Task: estimate the DFT-LDA result for Ga2B2N3As (Pmm2).
Answer: calculated lowest direct band-gap energy E_dir 1.417 eV

Task: estimate the DFT-LDA result for orthorhombic Tl2ClI (Amm2) (-3% uniaxial strain along [100]).
Answer: calculated lowest direct band-gap energy E_dir 1.525 eV

Task: estimate the HSEsol result for Sc2AlBiO6 (R3) (-1% biaxial strain in the (0001) plane).
Answer: calculated lowest direct band-gap energy E_dir 3.990 eV

Q: What does PW91 give for cubic CsGeCl3 (Pm-3m)?
A: The calculated lowest direct band-gap energy E_dir is 1.041 eV.